Simulation summary

Crystal, Symmetry, Case, Functional, Remark, Result
orthorhombic Hf0.5Zr0.5O2 sandwiched between two TiN(111) electrodes with 5.6 extra O/nm², -, "Ti atom (bonded to 3 N at 2.06 to 2.13 Å, 1 C at 2.08 Å and 2 O at 2.14 to 2.23 Å; bonded to the added C; in the electrode's outer plane that the polarization points towards) at C on O's site (1.4 Å outside the electrode's outer plane that the polarization points towards) in a stack", LAK ΔSCF on r2SCAN geometries, atoms' shifts narrowly missed their lab check; one small model of the interface; the oxide has a head-to-head domain wall, Ti 2p binding energy shift with respect to the same atom without the defect -0.06 eV
TiN(001)/m-HfO2(010)/TiN(001) stack with 3.7 extra O atoms per nm², -, Ti atom (bonded to 1 C at 1.88 Å and 5 N at 2.10 to 2.44 Å; bonded to the added C; 0.3 Å outside the electrode's outer plane) at C on O's site (2.2 Å into the monoclinic HfO2(010) from the electrode's outer plane) in a stack, r2SCAN ΔSCF, atoms' shifts narrowly missed their lab check; one small model of the interface, Ti 2p binding energy shift with respect to the same atom without the defect -0.43 eV
anatase titania, "I41/amd, no. 141", "Mg at the Ti position (Mg_Ti), charge 0, atom: Ti with 6 O at 1.78 to 2.03 Å, 3.2 Å from the defect", r2SCAN ΔSCF, "such values missed their lab check, which had only other elements; metastable, as the same atoms form a lower defect", Ti 2p core-level binding energy shift from the defect-free crystal -0.27 eV; initial-state Ti 2p binding-energy shift with respect to the pristine crystal -0.46 eV; ΔE_B(Ti 2p) due to final-state effects (vs. the pristine host) 0.19 eV
tetragonal SrTiO3, I4/mcm, "vacancy of Ti next to interstitial H, charge -3, atom: Ti with 6 O at 1.78 to 2.06 Å, 3.9 Å from the defect", r2SCAN ΔSCF, "such values missed their lab check, which had only other elements", Ti 2p core-level binding energy shift from the defect-free crystal -0.44 eV; initial-state Ti 2p binding-energy shift with respect to the pristine crystal -0.65 eV; ΔE_B(Ti 2p) due to final-state effects (vs. the pristine host) 0.21 eV